AlCl3F6 (R-3); vdW-DF3-opt2; density 2.39 g/cm³; energy above competing phases 172 meV/atom
Zr-Cu-Ag compound ZrCu4Ag (F-43m); r2SCAN; density 9.03 g/cm³; energy above competing phases -29 meV/atom; cohesive energy 4.18 eV/atom; states at Fermi level 0.61 per eV per atom
CsOs3O9 (cesium osmium oxide) (P6/mmm); r2SCAN; density 8.15 g/cm³; energy above competing phases -22 meV/atom; cohesive energy 5.18 eV/atom; states at Fermi level 0.35 per eV per atom
SiTeS (Cc); r2SCAN+rVV10; density 3.73 g/cm³; energy above competing phases 48 meV/atom; cohesive energy 3.84 eV/atom
LuScW2N6 (lutetium scandium tungsten nitride) (Pc); r2SCAN; density 9.82 g/cm³; energy above competing phases 44 meV/atom; cohesive energy 6.43 eV/atom
InS (indium sulfide) (I4/mmm); r2SCAN; density 5.46 g/cm³; energy above competing phases 44 meV/atom; cohesive energy 3.34 eV/atom [measured: InS (orthorhombic, Pnnm): density 5.2 g/cm³ (298 K)]
KSb(BO3)2 (R-3); r2SCAN; density 3.68 g/cm³; energy above competing phases -9 meV/atom; cohesive energy 5.50 eV/atom
Bi2O3 (bismuth oxide) (P-3m1); r2SCAN; density 6.36 g/cm³ [measured: Bi2O3 (α (bismite), P21/c): density 9.371 g/cm³ (298 K, X-ray density)]